| formula | space group | case | functional | remark | result |
|---|---|---|---|---|---|
| wurtzite AlN | P6_3mc | Y dopant on an Al site complexed with a Hf dopant on an Al site, charge +1, atom: Y with 5 N at 2.15 to 3.03 Å, part of the defect | DFT (r2SCAN) | - | ground-state Bader charge of Y 1.95 e |
| Y interstitial in a-Ru50Zr50 | - | relaxed from the largest voids, site-averaged | DFT (r2SCAN) | a learned potential made the glass | Bader charge of Y at the saddle point of the lowest-barrier hop 1.32 e; volume assigned to yttrium by Bader partitioning at the transition state of the lowest-activation-energy hop 15.7 Å³; Y magmom at the transition state of the easiest hop 0 μB; shortest interatomic distance to Y at the saddle point of the minimum-barrier jump 2.63 Å |
| bare (111) slab of bixbyite-phase Y2O3 | - | surface Y atom (bonded to 5 O, and to O of the adsorbate; 1.0 Å below the adsorbate-free surface's top heavy atom; one of 3 alike) beside reacted HCOOH (split into CHO2 (on Y) and H (on O)), adsorbed at a surface density of 0.52 × 10¹⁴ per cm² | r2SCAN on r2SCAN+rVV10 geometries | other products may be lower | Bader charge on Y in the ground state 2.22 e; Q_Bader of Y (final state, incl. core-hole charge) 2.54 e; max–min spread in initial-state Y 3d5/2 chemical shifts among like atoms 0.20 eV |
| interstitial Y atom in amorphous hydrogenated silicon carbonitride, a-SiCN:H, containing 21 at.% H | - | charge state +1, averaged over the lowest-energy site in each cell | DFT (r2SCAN) | the glass is a bond-switching model; the guest binds to a flaw of the glass in some cells | q_Bader(Y) 2.03 e; N↑ − N↓ 0.0 μB |